U2Ir2Sn [P4/mbm] by DFT-r2SCAN -> computed energy gap including spin-orbit interaction 0.00 eV
Y2GaAlGe [Pmmn] by DFT-r2SCAN -> width of the hyperbolic region 0.00 eV, average interband dielectric loss factor ε″ over the 800–2500 nm band 30
Y6In2C [Fm-3m] by DFT-r2SCAN -> normalized volume derivative of the magnetic moment, (V/M)(dM/dV) 2.52, bulk modulus (K) 60.1 GPa
CsPbAlTe3 [Cmcm] by r²SCAN+rVV10 -> convex hull distance ΔE_hull 36 meV/atom, cohesive energy 3.32 eV per atom, mass density 5.42 g/cm3, formation energy E_f calculated with spin–orbit coupling (SOC) -0.754 eV per atom
AuGaSn [F-43m] by DFT-r2SCAN -> nearest-neighbour Au–Ga distance 2.78 angstrom, nearest-neighbour Au–Sn distance 2.78 angstrom
SrRhAl4Si2 [P4/mmm] by DFT-r2SCAN -> unscreened Drude plasma energy 3.54 eV, minimum unscreened plasma energy over polarizations 2.87 eV, lowest bulk plasmon energy 15.44 eV, solar absorptance of an opaque sample 47 %, visible light transmittance of a 10 nm film 20 %, width of the hyperbolic region 0.00 eV
TiV2C [Cmcm] by DFT-r2SCAN -> average Bader volume of Ti 10.4 Å3, average Bader volume of V 12.0 Å3, average Bader volume of C 11.5 Å3
Sr2Pt4Sn3As [P-4m2] by DFT-r2SCAN -> 5d orbital population per Pt atom (occupied states) 9.1, band center ε_5d − EF of occupied Pt states -3.49 eV, 5s orbital population per Sn atom (occupied states) 1.5, band center ε_5s − EF of occupied Sn states -7.84 eV, 5p orbital population per Sn atom (occupied states) 2.9, band center ε_5p − EF of occupied Sn states -3.41 eV